First-principles data

compound & symmetry & case & theory & result \\
\hline
cubic BAs & F-43m & +3.6% uniaxial strain along [111] & GFN1-xTB (tight binding) & E$_{strained}$ − E$_{unstrained}$ 17.20 meV per atom; uniaxial stress (tension positive) 11.42 GPa \\
cubic Mg$_3$NF$_3$ & Pm$\bar{3}$m & biaxially strained by +2.4% in the (111) plane, cell otherwise fixed & GGA-PBEsol & E$_{strained}$ − E$_{unstrained}$ 9.548 meV per atom; direction-averaged in-plane stress σ$_{ip}$ (positive for tension) 6.258 GPa \\
trigonal ordered Sn$_{0.25}$Si$_{0.75}$ & P3m1 & +1% equibiaxial strain in (0001) & GGA-PBE & E$_{strained}$ − E$_{unstrained}$ 2.270 meV per atom; direction-averaged in-plane stress σ$_{ip}$ (positive for tension) 1.523 GPa \\
rock-salt ScN & Fm-3m & -3.6% biaxial strain in the (001) plane, other dimensions held & r²SCAN & E$_{strained}$ − E$_{unstrained}$ 55.36 meV per atom; direction-averaged in-plane stress σ$_{ip}$ (positive for tension) -23.97 GPa \\
cubic zinc selenide & - & -2.4% equibiaxial strain in (001) & SevenNet-0 (machine-learned potential) & E$_{strained}$ − E$_{unstrained}$ 5.304 meV per atom; direction-averaged in-plane stress σ$_{ip}$ (positive for tension) -1.522 GPa \\
hexagonal GaBNAs & P$\bar{6}$m2 & -0.5% equibiaxial strain in (0001) & PET-OMAD-S+D3(BJ) (machine-learned potential) & E$_{strained}$ − E$_{unstrained}$ 1.257 meV per atom; direction-averaged in-plane stress σ$_{ip}$ (positive for tension) -2.709 GPa \\
zinc blende indium phosphide & - & biaxially strained by +1.5% in the (111) plane, cell otherwise fixed & GFN1-xTB (tight binding) & E$_{strained}$ − E$_{unstrained}$ 5.682 meV per atom; direction-averaged in-plane stress σ$_{ip}$ (positive for tension) 2.200 GPa \\
tetragonal ordered Mg$_{0.5}$Zn$_{0.5}$Te & P$\bar{4}$m2 & -3% equibiaxial strain in (001) & LAK & E$_{strained}$ − E$_{unstrained}$ 11.86 meV per atom; direction-averaged in-plane stress σ$_{ip}$ (positive for tension) -1.890 GPa \\
alpha-lithium aluminate & R$\bar{3}$m & -0.8% equibiaxial strain in (11$\bar{2}$0) & rigid-ion Morse (force field) & E$_{strained}$ − E$_{unstrained}$ 1.197 meV per atom; direction-averaged in-plane stress σ$_{ip}$ (positive for tension) -3.059 GPa \\
trigonal ordered Ga$_{0.5}$Al$_{0.5}$P & P3m1 & -1% axial strain in the [0001] direction & GGA-PBE & E$_{strained}$ − E$_{unstrained}$ 1.051 meV per atom; uniaxial stress (tension positive) -1.617 GPa \\
rhombohedral ordered In$_{0.5}$Ga$_{0.5}$N & R3m & +1.2% axial strain in the [0001] direction & PET-OMat-S (machine-learned potential) & E$_{strained}$ − E$_{unstrained}$ 1.622 meV per atom; uniaxial stress (tension positive) 3.141 GPa \\
gallium antimonide-I & - & +2.4% equibiaxial strain in (001) & PBE+D3 & E$_{strained}$ − E$_{unstrained}$ 7.584 meV per atom; direction-averaged in-plane stress σ$_{ip}$ (positive for tension) 1.756 GPa \\
Ti2AlC MAX phase & P63/mmc & -2% biaxial strain in the (0001) plane & CHGNet 0.3.0 (machine-learned potential) & E$_{strained}$ − E$_{unstrained}$ 8.039 meV per atom; direction-averaged in-plane stress σ$_{ip}$ (positive for tension) -4.565 GPa \\
zinc-blende AlAs & F-43m & +1% uniaxial strain along [111] & PET-OMat-S (machine-learned potential) & E$_{strained}$ − E$_{unstrained}$ 0.920 meV per atom; uniaxial stress (tension positive) 1.238 GPa \\
wurtzite AlN & P63mc & +1.5% uniaxial strain along [11-20], other dimensions held & PET-MAD-S 1.6 (machine-learned potential) & E$_{strained}$ − E$_{unstrained}$ 2.769 meV per atom; uniaxial stress (tension positive) 5.537 GPa \\
antifluorite lithium telluride & - & +1.2% axial strain in the [111] direction & PET-OMAD-S+D3(BJ) (machine-learned potential) & E$_{strained}$ − E$_{unstrained}$ 0.499 meV per atom; uniaxial stress (tension positive) 0.627 GPa \\
ScInN2 & P4/mmm & +5.4% shear strain between [001] and [110] & GGA-PBE & E$_{strained}$ − E$_{unstrained}$ 14.28 meV per atom; shear stress τ 6.895 GPa \\
zinc-blende AlP & F-43m & +0.75% shear strain between [001] and [110] & PET-MAD-S 1.6+D3(BJ) (machine-learned potential) & E$_{strained}$ − E$_{unstrained}$ 0.256 meV per atom; shear stress τ 0.511 GPa \\
delafossite CuRhO$_2$ & - & -0.8% equibiaxial strain in (0001) & r²SCAN & E$_{strained}$ − E$_{unstrained}$ 1.216 meV per atom; direction-averaged in-plane stress σ$_{ip}$ (positive for tension) -1.832 GPa \\
Ruddlesden-Popper barium orthostannate & I4/mmm & +0.8% axial strain in the [001] direction & GGA-PBEsol & E$_{strained}$ − E$_{unstrained}$ 0.449 meV per atom; uniaxial stress (tension positive) 1.251 GPa \\
tetragonal ordered Si$_{0.5}$Ge$_{0.25}$Sn$_{0.25}$ & P$\bar{4}$m2 & -0.5% equibiaxial strain in (001) & GFN1-xTB (tight binding) & E$_{strained}$ − E$_{unstrained}$ 0.383 meV per atom; direction-averaged in-plane stress σ$_{ip}$ (positive for tension) -0.433 GPa \\
ZnAl2O4 spinel & Fd-3m & +0.8% uniaxial strain along [001] & PBEsol+D3 & E$_{strained}$ − E$_{unstrained}$ 0.339 meV per atom; uniaxial stress (tension positive) 1.458 GPa \\
cubic boron phosphide & - & +0.75% equibiaxial strain in (110) & PET-OMAD-S (machine-learned potential) & E$_{strained}$ − E$_{unstrained}$ 1.598 meV per atom; direction-averaged in-plane stress σ$_{ip}$ (positive for tension) 2.908 GPa \\
B2NP & P-4m2 & +3% uniaxial strain along [001] & GGA-PBE & E$_{strained}$ − E$_{unstrained}$ 10.97 meV per atom; uniaxial stress (tension positive) 13.46 GPa \\